Calculated properties

HSE06 gives the point defect V(Ru)× in OsRuTe4 [#10] (24-atom cell, from the pure elements) (remark: doubtful: it includes the strain energy of another functional's geometry) a ΔEf of 3.08 eV.